Calculated properties

Task: estimate the r2SCAN+rVV10 result for Al2 Ba3 P4 (space group C2/c).
Answer: electron effective mass 1.20 electron masses

Task: estimate the r2SCAN meta-GGA result for Nb4AuC2O (space group P-6m2).
Answer: field gradient Vzz (C) 0.25 ×10²¹ V/m², field gradient's asymmetry (C) 0.00, field gradient Vzz (O) 1.21 ×10²¹ V/m², field gradient's asymmetry (O) 0.00, quadrupole coupling size (O) 0.750 MHz and highest NQR line (O) 0.225 MHz

Q: What does r2SCAN meta-GGA give for Li1 O2 Rb1 Sn1 (space group C2/m)?
A: The r2SCAN gap without the coupling is 2.39 eV.

Task: estimate the r2SCAN meta-GGA result for Nb4 O6 Sr1 (space group P4/mmm).
Answer: reflectance (450 nm) 30 %, reflectance (550 nm) 45 %, reflectance (633 nm) 42 % and reflectance (650 nm) 41 %